First-principles data

[LC-ωPBE-D3(BJ)/SMD//B3LYP-D4] the aqueous cleavage of the In-N bond of In(OH)2(H2O)-NHIn(OH)2(H2O) (a cluster model of InN) by water, 3 further explicit waters, in pure water, hydrolysis (remark: this method missed its lab check; includes the metal's uptake of water; the metal may hold too few waters; forms with a further bridge, which can be much lower, were left out): ΔG of the reactant complex vs. separated reactants (25 °C) = -28.7 kJ/mol, free energy barrier to In–N bond breaking measured from the isolated reactants at 25 °C = 32.5 kJ/mol, Gibbs energy ΔG of the post-reactive complex relative to the reactants at infinite separation (25 °C) = -27.5 kJ/mol
[scalar-relativistic r²SCAN] an isolated pair of neutral F and Si atoms, lowest electronic state found, positive if the Si end is positive: dipole moment at a separation of 0.1 Å = 3.67 D, dipole moment at a separation of 0.125 Å = 3.38 D, dipole moment at a separation of 0.15 Å = -1.91 D, dipole moment at a separation of 0.2 Å = -2.30 D, dipole moment at a separation of 0.25 Å = -2.87 D, dipole moment at a separation of 0.3 Å = -3.45 D
[r²SCAN] tetragonal MoSi₂ [I4/mmm], freestanding 1.81-nm-thick (110)-oriented thin film, thickness: 8 atomic layers, adsorbate: O (ordered, top side only), coverage: 5.6 atoms/nm² (remark: this method missed its lab check on elements' work functions): work function Φ averaged over both faces = 4.34 eV
[ωB97M-V//PBE0-D3(BJ)] gas-phase reaction SiH3(OMe) → SiH2 + MeOH (remark: not checked against measurements): reaction enthalpy ΔH_r at T = 298 K = 308.7 kJ/mol, Gibbs free energy of reaction at 298 K and 1 bar = 264 kJ/mol, Gibbs free energy of reaction at 500 K and 1 bar = 233 kJ/mol, Gibbs free energy of reaction at 700 K and 1 bar = 203 kJ/mol
[optB88-vdW//rev-vdW-DF2] dissociation step Si(CH₃)₃(N(CH₃)₂)(ad) → Si(CH₃)₃(ad) + N(CH₃)₂(ad) on the Mo(110) slab (remark: not checked against measurements): reaction energy with each species adsorbed separately = -0.92 eV
[r²SCAN+rVV10] iridium (111) surface, bare before adsorption, with 7.9 × 10¹⁴ F atoms/cm² adsorbed, simulation cell with a 0.76 nm² cross-section parallel to the surface: number of broken back bonds per cell = 0.0
[collision-limit rate theory on ωB97M-V//ωB97X-D3(BJ)] metathesis reaction ZrF₄ + Al(CH₃)₃ → Zr(CH₃)F₃ + Al(CH₃)₂F in the gas phase (remark: not checked against measurements; no saddle was found, and the real rate may be far lower; the pair may be trapped as a complex): common logarithm of an upper bound on the high-pressure-limit reaction probability per collision at 100 °C = -1.1, common logarithm of an upper bound on the high-pressure-limit reaction probability per collision at 200 °C = -0.7, common logarithm of an upper bound on the high-pressure-limit reaction probability per collision at 300 °C = -0.4, common logarithm of an upper bound on the high-pressure-limit reaction probability per collision at 400 °C = -0.3
[r²SCAN+rVV10//rev-vdW-DF2] I adatom on Al/Rh-terminated RhAl(110) (remark: the same calculation in rev-vdW-DF2 missed its lab check): adsorption energy ΔE_ads (exothermic negative) = -3.28 eV, formation energy (reference species: HI(g), H₂(g)) = -2.19 eV
[ωB97M-V//r²SCAN+rVV10] AlMeCl2 adsorbed on Si(100)-(2×1), with one H on each dimer atom, intact molecule, surface coverage 0.85 nm^-2 (remark: not checked against measurements; counts from the monomer, though the vapour can be largely dimers): adsorbate binding energy E_b (more negative = stronger binding) = -0.74 eV
[r²SCAN+rVV10] Ta(NMe2)5 adsorbed on hydroxylated α-Al2O3(0001), with 15.3 bridging OH per nm², coverage 0.73 per nm², intact: shortest intermolecular-type (nonbonded) H···H distance, adsorbed species to surface = 2.01 Å
[rev-vdW-DF2 on r²SCAN+rVV10 geometries] amorphous SiO2, one Cl2 molecule, at one cell's lowest site, centred 3.09 Å from the nearest atom of the undisturbed glass, closest contact Cl to O 3.11 Å (remark: not checked against measurements; a learned potential made the glass): gas insertion energy E_ins (w.r.t. the free gas, negative for binding) = -0.56 eV
[LDA on r²SCAN+rVV10 geometries] isolated slab with 5 metal-atom layers built from bulk ferroelectric Pca21 HfO₂ in the (111) orientation, polarization along c, HCl adsorbed on both sides, 1 per side per 45 Å² surface cell (remark: not checked against measurements): relative energy of the parent bulk polymorph, referenced to bulk monoclinic P21/c = 48.6 meV per cation
[GGA-PBEsol] hexagonal Co [P6₃/mmc], randomly distributed P_Co substitutional defects, 6.2 for every 100 sites of the host lattice, starting from ferromagnetic order: shortest P–P distance = 2.64 Å, minimum P–Co nearest-neighbor distance = 2.23 Å, shortest Co–Co distance = 2.31 Å
[r²SCAN] SnO₂ (P42/mnm) heavily doped with Ta to 1.1×10²¹ cm⁻³ (4.17% substitution of Sn), periodically doped with neutral impurities, r2SCAN cell parameters from before doping, excluding SOC (remark: not checked against measurements): mean energy of the second-lowest Ta d level in the conduction band (above the valence band edge) = 4.49 eV, bottom of the second-lowest Ta d level in the conduction band (above the valence band edge) = 4.03 eV, top of the second-lowest Ta d level in the conduction band (above the valence band edge) = 4.77 eV, filling of the second-lowest Ta d level in the conduction band = 0.0 %, share on Ta of the second-lowest Ta d level in the conduction band = 61 %
[HISS] O_i in a-In-Ga-O (In:Ga = 1:5), at a site where it rests at charge 0 as a peroxide ion, with O bonded to Ga at 1.88 Å, In at 2.13 Å, and O bonded to Ga at 1.86 Å, Fermi level at the conduction band minimum, against ½O2 (remark: a learned potential made the glass; not checked against measurements, and a related check on crystals missed; one site in one model): E_form, charge state 0 = 0.89 eV
[GGA-PBEsol] Ti on the Cu site at the (112)[11̄0] symmetric tilt grain boundary in θ-CuAl₂, one segregated atom for every 0.83 nm² of boundary (remark: not checked against measurements; the fracture surfaces are metastable): change in Griffith work of interfacial separation per solute atom (Rice-Wang, negative if embrittling), solute at the energetically preferred site on either fracture surface = 0.27 eV
[GGA-PBEsol] Rh_4 cluster on the clean ZrN(100) surface, before reaction with the surface (remark: the same calculation in r2SCAN+rVV10 missed its lab check): energy of the heaped or upright form less the flat-lying form = -0.06 eV
[ωB97X-D3(BJ)] gaseous SiMeI⁻, doublet, anion of: iodo(methyl)silicon: Si–C interatomic distance = 1.943 Å, Si–I interatomic distance = 2.629 Å, C-Si-I bond angle = 94 °
[r²SCAN] monoclinic Al₇BN₈ [Cm], silicon incorporated on the boron sublattice, ordered phase of the alloy (remark: this charge state isn't settled; may be far off, from a poor partition): QTAIM charge of the Si atom with the defect in the +1 charge state = 3.15 e, QTAIM charge of the Si atom with the defect in the -1 charge state = 3.15 e
[r²SCAN] wurtzite GaN with 4.17% Sr and 4.17% Zr on the cation sublattice, unstressed single-domain crystal, disorder represented by a single Ga₄₄Sr₂Zr₂N₄₈ quasirandom cell (remark: not checked against measurements): piezoelectric modulus e33 = 0.91 C/m², piezoelectric modulus e31 = -0.41 C/m², piezoelectric modulus e15 = -0.30 C/m², effective thin-film piezoelectric coefficient e31,f = -0.69 C/m²
[r²SCAN+rVV10//rev-vdW-DF2] elementary step CH₃CCHC(CH₃)O* → CH₃CCHC(CH₂)O* + H* at the Co/Si-terminated (100) surface of CoSi (remark: not checked against measurements; the slab's lower magnetic state isn't used): reaction energy with each species adsorbed separately = 0.33 eV
[ωB97M-V//ωB97X-D3(BJ)] gaseous Rh(C5Me5)(CO), name: carbonyl(pentamethylcyclopentadienyl)rhodium (remark: a ground state's spin is unsure): weight of C-centered 2p orbitals in the vertical-ionization hole orbital = 47 %, weight of Rh-centered 4d orbitals in the vertical-ionization hole orbital = 41 %, weight of O-centered 2p orbitals in the vertical-ionization hole orbital = 5 %, weight of H-centered 1s orbitals in the vertical-ionization hole orbital = 4 %, hole-orbital RMS radius (vertical ionisation) = 2.0 Å
[HSE06 on r²SCAN geometries] amorphous Ga₂O₃ (a-Ga₂O₃), O atom (of a hydroxyl; neighbours Ga at 1.96 Å (which has 5 O), Ga at 2.12 Å (4 O); H at 0.967 Å; 0.97 Å from the defect) at interstitial H (charge -1; as a hydroxyl; nearest metals Ga at 2.4 Å, Ga at 2.7 Å, Ga at 3.6 Å, Ga at 3.7 Å and Ga at 3.7 Å) (remark: such values missed their lab check; a learned potential made the glass; metals trap two of the electrons, and in HSE06 such forms are almost never as stable as charge +1): oxygen-17 quadrupolar coupling C_Q = -7.40 MHz, EFG tensor asymmetry = 0.51
[r²SCAN on r²SCAN+rVV10 geometries] non-crystalline CaMgSi₂O₆, reaction Si-O + H2O → Si-OH + H-O of one molecule with one Si-O bond, bond with min. E_TS among those tested (remark: barely checked against measurements; a learned potential made the glass; probably about 0.2 eV too low, to judge by coupled cluster on molecules; the search is unsure in glasses with a metal; includes the molecule's move from another atom, where it may react more easily): ΔE‡ relative to the molecule's lowest minimum beside the bond = 0.40 eV